When NaGe2 in P-3m1 is calculated with WC, the E_f is -0.1 eV per atom.

We ran PBE on Co2Ni2SiGe in P3m1 and found that its net magnetic moment μ is 0.1 μB/atom.